S substituting for Si at the coincidence interface of Si-terminated CoSi2(111) with N-terminated WC-type TaN(0001), one solute atom per 0.86 nm², matched at 7:12 surface cells, rotated by 10.9°, TaN strained by -2.2% and -2.2%; r²SCAN (remark: not checked against measurements; an idealized interface, with no sites tried inside the TaN; a lower structure may exist; the clean interface may be only metastable; the conductor would break within itself first; the fracture surfaces are metastable); free-surface segregation energy from a substitutional site in bulk CoSi2 (negative if bound), solute on the CoSi2 fracture surface: -2.01 eV